DFT results

| compound | space group | functional | remark | result |
|---|---|---|---|---|
| Nb3V3Al2 | I4mm | PET-OMat-S (machine-learned potential) | - | G_VRH 42.24 GPa; Hill-averaged Young's modulus 115.8 GPa; highest zone-center phonon frequency of the computed cell 323.2 cm^-1; energy relative to the composition-weighted average of V3Al and Nb3Al in their P4/mmm forms 49.11 meV/atom; Poisson's ratio (Voigt–Reuss–Hill average) 0.370; longitudinal acoustic velocity (polycrystalline average) 5.693 km s⁻¹ |
| Cu2SrTe2 | I4/mmm | HSE12s+SOC | doubtful: the cell is unstable against strain in DFT | G_VRH 10.91 GPa; Hill-averaged Young's modulus 30.38 GPa; elastic constant C11 95.60 GPa; elastic constant C12 11.30 GPa; elastic constant C13 29.14 GPa; elastic constant C33 91.88 GPa |
| AgPt3Mo4 | Cmm2 | EAM (force field) | - | G_VRH 26.57 GPa; Hill-averaged Young's modulus 74.94 GPa; Poisson's ratio (Voigt–Reuss–Hill average) 0.410; longitudinal acoustic velocity (polycrystalline average) 3.568 km s⁻¹; speed of sound (shear waves, polycrystal) 1.391 km s⁻¹; Debye temperature from elastic wave velocities 185.2 K |
| GaHg2AgS4 | I-42m | LDA | - | G_VRH 18.83 GPa; Hill-averaged Young's modulus 51.91 GPa; elastic constant C11 87.28 GPa; elastic constant C12 65.34 GPa; elastic constant C13 63.38 GPa; elastic constant C33 82.88 GPa |
| Co2PtSi2 | P4/mbm | MACE-MPA-0 (machine-learned potential) | - | G_VRH 67.92 GPa; Hill-averaged Young's modulus 185.7 GPa; elastic constant C11 326.1 GPa; elastic constant C12 216.0 GPa; elastic constant C13 167.3 GPa; elastic constant C33 349.8 GPa |
| Zn4Cu2Mg | I4/mmm | PET-OMAD-S (machine-learned potential) | - | G_VRH 29.84 GPa; Hill-averaged Young's modulus 81.05 GPa; elastic constant C11 130.5 GPa; elastic constant C12 98.42 GPa; elastic constant C13 51.89 GPa; elastic constant C33 190.0 GPa |
| Sn3Ge3S2Te4 | Cm | PBEsol | - | G_VRH 25.31 GPa; Hill-averaged Young's modulus 62.54 GPa; Poisson's ratio (Voigt–Reuss–Hill average) 0.235; longitudinal acoustic velocity (polycrystalline average) 3.486 km s⁻¹; speed of sound (shear waves, polycrystal) 2.051 km s⁻¹; Debye temperature from elastic wave velocities 227.2 K |
| SnAlCu | F-43m | PET-OMat-S (machine-learned potential) | - | G_VRH 25.55 GPa; Hill-averaged Young's modulus 68.41 GPa; elastic constant C11 102.3 GPa; elastic constant C12 54.97 GPa; elastic constant C44 26.87 GPa; Poisson's ratio (Voigt–Reuss–Hill average) 0.339 |
| AgCu2Mo | P4/mmm | MACE-MPA-0 (machine-learned potential) | - | G_VRH 42.36 GPa; Hill-averaged Young's modulus 116.0 GPa; elastic constant C11 248.6 GPa; elastic constant C12 101.8 GPa; elastic constant C13 118.9 GPa; elastic constant C33 167.9 GPa |
| Al5Ag3 | Amm2 | MACE-MPA-0 (machine-learned potential) | - | G_VRH 21.73 GPa; Hill-averaged Young's modulus 59.75 GPa; Poisson's ratio (Voigt–Reuss–Hill average) 0.374; longitudinal acoustic velocity (polycrystalline average) 4.363 km s⁻¹; speed of sound (shear waves, polycrystal) 1.954 km s⁻¹; Debye temperature from elastic wave velocities 256.7 K |
| Pb5SnSi2 | I-4 | PET-OMAD-S (machine-learned potential) | - | G_VRH 15.96 GPa; Hill-averaged Young's modulus 41.85 GPa; elastic constant C11 51.58 GPa; elastic constant C12 29.42 GPa; elastic constant C13 30.28 GPa; elastic constant C33 49.31 GPa |
| Al3Ga3Sb5As | P3m1 | PET-MAD-S 1.6 (machine-learned potential) | - | G_VRH 30.93 GPa; Hill-averaged Young's modulus 77.82 GPa; elastic constant C11 98.13 GPa; elastic constant C12 36.46 GPa; elastic constant C13 24.19 GPa; elastic constant C33 116.7 GPa |
| HgSnSe2 | P63mc | LDA | - | G_VRH 9.07 GPa; Hill-averaged Young's modulus 25.03 GPa; elastic constant C11 39.55 GPa; elastic constant C12 28.56 GPa; elastic constant C13 24.77 GPa; elastic constant C33 96.90 GPa |
| BiRu2Mn | Fm-3m | SevenNet-0 (machine-learned potential) | - | G_VRH 29.70 GPa; Hill-averaged Young's modulus 84.57 GPa; elastic constant C11 221.4 GPa; elastic constant C12 167.1 GPa; elastic constant C44 31.51 GPa; Poisson's ratio (Voigt–Reuss–Hill average) 0.424 |
| Y4Lu | I4/m | PET-OMAD-S (machine-learned potential) | - | G_VRH 20.88 GPa; Hill-averaged Young's modulus 53.09 GPa; elastic constant C11 61.67 GPa; elastic constant C12 24.56 GPa; elastic constant C13 29.59 GPa; elastic constant C33 57.40 GPa |
| NiYSiN | P4/nmm | SevenNet-l3i5 (machine-learned potential) | - | G_VRH 39.54 GPa; Hill-averaged Young's modulus 108.9 GPa; elastic constant C11 162.7 GPa; elastic constant C12 113.6 GPa; elastic constant C13 136.7 GPa; elastic constant C33 321.3 GPa |
| Rb2CsBr3 | P-3m1 | PET-MAD-S 1.6 (machine-learned potential) | - | G_VRH 6.71 GPa; Hill-averaged Young's modulus 16.93 GPa; elastic constant C11 20.19 GPa; elastic constant C12 5.68 GPa; elastic constant C13 9.31 GPa; elastic constant C33 17.35 GPa |
| InTlRb2Br4 | P2/m | MACE-MPA-0 (machine-learned potential) | - | G_VRH 6.86 GPa; Hill-averaged Young's modulus 17.90 GPa; Poisson's ratio (Voigt–Reuss–Hill average) 0.305; longitudinal acoustic velocity (polycrystalline average) 2.430 km s⁻¹; speed of sound (shear waves, polycrystal) 1.288 km s⁻¹; Debye temperature from elastic wave velocities 124.7 K |
| PbB2SO2F2 | Cm | rVV10 | - | G_VRH 27.75 GPa; Hill-averaged Young's modulus 70.22 GPa; highest zone-center phonon frequency of the computed cell 1001 cm^-1; Poisson's ratio (Voigt–Reuss–Hill average) 0.265 |
| GaMo3C2 | P63/mmc | PET-OMAD-S (machine-learned potential) | - | G_VRH 89.52 GPa; Hill-averaged Young's modulus 235.5 GPa; elastic constant C11 309.3 GPa; elastic constant C12 146.6 GPa; elastic constant C13 179.7 GPa; elastic constant C33 282.7 GPa |
| Al2Sr2Si2P3N3 | P1 | PET-OMAD-S (machine-learned potential) | - | G_VRH 55.48 GPa; Hill-averaged Young's modulus 141.4 GPa; highest zone-center phonon frequency of the computed cell 747.4 cm^-1; energy relative to the composition-weighted average of SrAlSiN3 and SrAlSiP3 in their P21 forms 68.41 meV/atom; Poisson's ratio (Voigt–Reuss–Hill average) 0.274; longitudinal acoustic velocity (polycrystalline average) 7.160 km s⁻¹ |
| ordered Mg0.5Zn0.5PbAs2 | I-4 | PET-OMat-S (machine-learned potential) | - | G_VRH 19.40 GPa; Hill-averaged Young's modulus 50.66 GPa; elastic constant C11 57.31 GPa; elastic constant C12 35.51 GPa; elastic constant C13 35.53 GPa; elastic constant C33 64.08 GPa |
| Ga3GdO6 | C2/m | PBEsol | - | G_VRH 59.33 GPa; Hill-averaged Young's modulus 154.5 GPa; highest zone-center phonon frequency of the computed cell 753.8 cm^-1; largest single-site spin moment (m_max) 6.847 μ_B; Poisson's ratio (Voigt–Reuss–Hill average) 0.302; longitudinal acoustic velocity (polycrystalline average) 5.830 km s⁻¹ |
| ordered SnZnSe1.5Te0.5 | Cm | PET-OMAD-S (machine-learned potential) | - | G_VRH 15.27 GPa; Hill-averaged Young's modulus 40.27 GPa; Poisson's ratio (Voigt–Reuss–Hill average) 0.319; longitudinal acoustic velocity (polycrystalline average) 3.200 km s⁻¹; speed of sound (shear waves, polycrystal) 1.651 km s⁻¹; Debye temperature from elastic wave velocities 183.1 K |